First-principles data

[DFT-r2SCAN] Sr2Rh5Ga4 [No. 69]: avg. Bader charge (Sr) = 1.42 e, avg. Bader charge (Rh) = -0.80 e, avg. Bader charge (Ga) = 0.29 e
[DFT-r2SCAN] V3RuRh6 [No. 11]: spontaneous magnetization = 0.13 T, spin polarization at the Fermi level = 13 %
[r²SCAN+rVV10] TlZnGaBr4 [No. 11]: V/N = 30.7 Å³/atom
[DFT-r2SCAN] Bi3AlMo2O12 [No. 15]: pressure derivative of the band gap = -78.2 meV/GPa, calculated volumetric deformation potential of the energy gap = 6.56 eV, calculated logarithmic volume derivative of the minimum direct bandgap = 6.14 eV, modulus of hydrostatic compression = 83.9 GPa
[r²SCAN+rVV10] Rb3Ag2PdCl9 [No. 164]: real part of the dielectric constant at a wavelength of 633 nm = -1.4, imaginary part of the dielectric constant at a wavelength of 633 nm = 3.2
[DFT-r2SCAN] La2YMg [No. 99]: avg. Bader charge (La) = 0.18 e, avg. Bader charge (Y) = 0.50 e, avg. Bader charge (Mg) = -0.81 e
[r²SCAN+U+rVV10] RbGe2VCl8 [No. 2]: hole effective mass at 14° from the a* axis = 1.5 m_0, effective mass of holes at 14° to the b-axis = 2.5 m_0
[r²SCAN+U+rVV10] cupric selenite [No. 12]: hull distance = 39 meV/atom, density = 4.73 g cm⁻³
[r²SCAN+rVV10] MnPtTe4 [C2/m]: largest spin magnetic moment in an atom-centered sphere = 3.76 μB
[r²SCAN+rVV10] Rb3Ce2HgS6 [No. 12]: absolute local spin moment on Ce including SOC = 0.54 μB
[DFT-r2SCAN] Ti5V7 [No. 164]: V/N = 15.4 Å³/atom
[DFT-r2SCAN] NiSbAs [Pmn21]: principal component of the electric field gradient at the nickel site = 0.48 ×10²¹ V/m², asymmetry parameter η of the Ni EFG tensor = 0.40, magnitude of CQ(Ni) = 1.89 MHz, max. NQR freq. (Ni) = 0.972 MHz, principal component of the electric field gradient at the antimony site = 10.0 ×10²¹ V/m², asymmetry parameter η of the Sb EFG tensor = 0.48